At the DFT-HSE06 level, monoclinic NaTlCe2Te4 (P2/m, monoclinic) shows a calculated Eg of 1.36 eV.
According to DFT-HSE06, orthorhombic Ca2Mn2O5 (Ima2, orthorhombic) has a calculated Eg of 0.00 eV.
According to DFT-r2SCAN, rhombohedral La3Pt8Bi (R3m, rhombohedral) has a calculated Eg of 0.00 eV.
At the DFT-HSE06 level, Ag2NiRhF8 (P2/m) shows a calculated Eg of 0.20 eV.
At the DFT-HSE06 level, MgSc2MoO6 (P1) shows a calculated Eg of 1.97 eV.
At the DFT-HSE06 level, Ca3Cr2Si3O12 garnet shows a calculated Eg of 5.36 eV.
At the DFT-HSE06 level, O3-type sodium chromite shows a calculated Eg of 4.85 eV.
According to GW (G0W0 from r2SCAN), orthorhombic Mg3ZnO4 (Pmmm, orthorhombic) has a calculated Eg of 5.87 eV.
At the DFT-r2SCAN level, monoclinic MgRhAu (Cm, monoclinic) shows a calculated Eg of 0.00 eV.
According to DFT-HSE06, trigonal FeGaRuO6 (P-31c, trigonal) has a calculated Eg of 0.00 eV.
According to DFT-HSE06, tetragonal Zn2MnO4 (P4_322, tetragonal) has a calculated Eg of 3.29 eV.
At the r2SCAN+rVV10 level, Cs2Y2NpSe6 (C2/m) shows a calculated Eg of 1.48 eV.
According to GW (G0W0 from r2SCAN), rhombohedral Y3IrO6 (R-3, rhombohedral) has a calculated Eg of 4.05 eV.
According to DFT-HSE06, monoclinic Ca4Mn4O11 (P2_1, monoclinic) has a calculated Eg of 2.47 eV.
According to DFT-HSE06, cubic K4NaZn3F12 (Im-3m, cubic) has a calculated Eg of 0.00 eV.
At the DFT-HSE06 level, Fr2TcF6 (Fm-3m) shows a calculated Eg of 4.45 eV.